Ti at the Σ5 (210)[001] symmetric tilt grain boundary in fcc Ir, 1.21 solute atoms per nm² / RPBE (remark: the same calculation in r2SCAN missed its lab check) / segregation energy from its most stable site in bulk Ir (negative if bound) (most stable site) -0.11 eV